Within TM, CS2V2 [P-3m1] is found to have an electronic density of states near the Fermi level (within about 0.4 eV) of 0.355 states/eV per atom.
Within SOGGA, IrRhNiAl3 [P3m1] is found to have an electronic density of states near the Fermi level (within about 0.4 eV) of 0.496 states/eV per atom.
A Pt_S× center (next to 3 Nb) in Nb2PtS4Se2 [C2/m] (27 atoms/cell) was studied in r2SCAN+rVV10, where its electronic density of states near the Fermi level (within about 0.4 eV) equals 0.160 states/eV per atom.
Rh6Sc5Zr [Cmmm] was studied in DFT-PBEsol, where its electronic density of states near the Fermi level (within about 0.4 eV) equals 0.515 states/eV per atom, its modulus of rigidity (Hill average) equals 54.43 GPa, its Hill-averaged Young's modulus equals 146.2 GPa, its Poisson's ratio (Hill) equals 0.343, its polycrystalline longitudinal sound velocity equals 5.382 km s⁻¹ and its S-wave velocity of the polycrystalline material equals 2.629 km s⁻¹.
Within DFT (LDA), Pb substituting for In in BaMgAg2In2 [P-3m1] (25% Pb) is found to have an electronic density of states near the Fermi level (within about 0.4 eV) of 0.475 states/eV per atom.
Within vdW-DF-C09, MoNb [Pm-3m] is found to have an electronic density of states near the Fermi level (within about 0.4 eV) of 0.682 states/eV per atom.
Within TM, Sr2PdPt3Sb4 [P-4m2] is found to have an electronic density of states near the Fermi level (within about 0.4 eV) of 0.478 states/eV per atom.
A Cu_Rh center (next to 2 Al and 10 Rh) in AlRh7 [Fm-3m] (substituted fraction x = 1/28) was studied in r2SCAN+SOC, where its electronic density of states near the Fermi level (within about 0.4 eV) equals 0.947 states/eV per atom.